compound; case; functional; remark; result
α-FeSi₂ deposited on Si(111), with Se segregated at the interface; -; r2SCAN with HSE06 band edges; this method failed its lab check; "n-type barrier height 0.48 eV; p-type barrier height 0.64 eV"
orthorhombic BaTiO₃(010)/SrS(100); -; r2SCAN+rVV10; -; "work of separation 0.53 J/m²; minimum interfacial distance 2.47 Å; interfacial dipole energy 0.45 eV"
Ba0.5Ca0.5Zr0.75Sn0.25O3/LaScO3 on LaInO3(001); -; a dielectric-dependent hybrid + spin-orbit coupling; -; "VBM of Ba₀.₅Ca₀.₅Zr₀.₇₅Sn₀.₂₅O₃ relative to LaScO₃ -0.603 eV; calculated bandgap of Ba₀.₅Ca₀.₅Zr₀.₇₅Sn₀.₂₅O₃ 6.037 eV; calculated bandgap of LaScO₃ 6.049 eV"
PdCoO₂(0001)/Si₃Ge(210) [diamond structure (310)]; -; r2SCAN+rVV10; -; "minimum interfacial distance 2.20 Å; interfacial dipole energy -0.18 eV"
MnBi(101̄0)/Mg₂GeO₄(110); -; r2SCAN+rVV10; -; "minimum interfacial distance 1.94 Å; interfacial dipole energy 0.37 eV"
Ru(0001) on CeO2(111) (fluorite structure); -; r2SCAN+rVV10; -; interlayer distance at the interface 1.53 Å
VGe₂ deposited on Ge(001); -; r2SCAN with HSE06 band edges; -; "n-type barrier height 0.60 eV; p-type barrier height 0.05 eV"
Pnma SrSnO3(010) on Fm-3m PbS(100); -; r2SCAN+rVV10; -; "work of separation 1.78 J/m²; minimum interfacial distance 2.49 Å; interfacial dipole energy -0.08 eV"
Fm-3m SrS(100) on P21/c GeS2(001); -; r2SCAN+rVV10 with HSE06 band edges; -; "VBM of SrS relative to GeS₂ 1.80 eV; CBM of SrS relative to GeS₂ 1.76 eV"
ScSb deposited on ZnS(001); -; r2SCAN; -; interface energy -0.01 J/m²
LiPd(101̄1)/YIr₂(111); -; r2SCAN+rVV10; -; "work of separation 3.33 J/m²; minimum interfacial distance 2.55 Å"
a-HfO₂/crystalline Ta₃NbN₄ interface, with 4.5 O/nm² at the interface; -; r2SCAN with HSE06 band edges; "a learned potential made the glass; doubtful"; p-type barrier height 2.83 eV
interfacial Mn occupying Al or Ga lattice sites in the Al₀.₂₅Ga₀.₇₅As/GaAs(001) heterostructure; 1.56×10¹⁴ per cm²; HSE06; -; "dopant energy on the Ga sublattice deep inside GaAs, relative to the primary interface site -0.02 eV; relative energy ΔE at the substitutional Ga site in the third atomic layer of GaAs (main interface site taken as zero) 0.00 eV; energy on the Ga site in the first atomic layer of GaAs relative to the main interface site 0.00 eV; dopant energy on the Ga sublattice deep inside Al₀.₂₅Ga₀.₇₅As, relative to the primary interface site 0.02 eV"
Sc deposited on AlGaN₂(101̄0); -; r2SCAN; -; interface energy -4.48 J/m²
R-3m Bi4Se3(0001) on P42/nmc HfO2(101); -; r2SCAN+rVV10; this method failed a lab check: work of separation; work of separation 0.37 J/m²
Fm-3m Cu(111) on Pnna BiTaO4(110); -; r2SCAN+rVV10; this method failed a lab check: work of separation; work of separation 1.03 J/m²
Tl(0001)/orthorhombic perovskite-structured LaScO₃(100) interface; -; r2SCAN+rVV10; this method failed a lab check: a work of adhesion's change between two substrates; "work of separation 0.62 J/m²; work of adhesion (capped at twice the metal surface energy) 0.62 J/m²; Young's contact angle 71 degrees"
V(110)/rock salt-structured NaF(001) interface; -; r2SCAN+rVV10 with HSE06 band edges; -; n-type barrier height 2.31 eV
triclinic HfZrO₄(001)/Fe(110); -; r2SCAN+rVV10; this method missed its lab check; film electronic permittivity (out-of-plane) 4.52
HfGa₃ deposited on Si(111); -; r2SCAN with HSE06 band edges; this method failed its lab check; "n-type barrier height 0.56 eV; p-type barrier height 0.56 eV"
GaAsSb (75% Sb)/ZnTe, strained to ZnTe (110); -; HSE06 + spin-orbit coupling; this method failed a lab check: barrier for electrons; CBM of ZnTe relative to GaAs₀.₂₅Sb₀.₇₅ 0.976 eV
a-Sm₀.₇B₀.₃O₁.₅ in contact with GaN; -; r2SCAN; a learned potential made the glass; "density of the dielectric 6.052 g/cc; optical dielectric constant of the insulator 3.505"
crystalline HfTiC2 on amorphous HfSiO4 with 4.5 O/nm² between them; -; r2SCAN with HSE06 band edges; "a learned potential made the glass; doubtful"; p-type barrier height 4.653 eV
hexagonal CdS(112̄0)/ZnCN₂(110) interface; -; r2SCAN+rVV10 with HSE06 band edges; -; "VBM of CdS relative to ZnCN₂ 0.63 eV; CBM of CdS relative to ZnCN₂ -2.09 eV"
Ta₂C(0001)/Ta(111); -; r2SCAN+rVV10; -; "work of separation 4.56 J/m²; minimum interfacial distance 2.59 Å; contact potential difference (CPD) 1.11 eV"
Ti3AlC2 on ZnO(000-1); -; r2SCAN; -; interface energy -5.13 J/m²
Aea2 Si2CN4(100) on Pm-3m NiAl(110); -; r2SCAN+rVV10; this method missed its lab check; film electronic permittivity (out-of-plane) 2.89
amorphous Nb0.8Hf0.2O2.4 on Ge; -; r2SCAN with hybrid band edges; "a learned potential made the glass; this method failed its lab check"; "electron tunneling barrier 1.115 eV; hole tunneling barrier 3.405 eV"
monoclinic HfZrO₄(001) [ferroelectric hafnia (100)]/CaZnF₄(001); -; r2SCAN+rVV10; -; "work of separation 2.13 J/m²; minimum interfacial distance 2.01 Å; interfacial dipole energy 0.22 eV"
CuPd(110) on In2O3(0001) (corundum structure); -; r2SCAN+rVV10; -; interlayer distance at the interface 1.85 Å
Ni₃B deposited on 3C-SiC(110); -; r2SCAN; -; interface energy 1.89 J/m²
Ge substituting for Si at the C49-TiSi₂(010)/Si(001) interface; 0.84×10¹⁴ per cm²; r2SCAN; "the contact is strongly strained; an idealized interface; this method failed its lab check"; "segregation energy from bulk Si -0.15 eV; segregation energy referenced to the C49-TiSi₂ interior (negative favours the interface) -0.50 eV"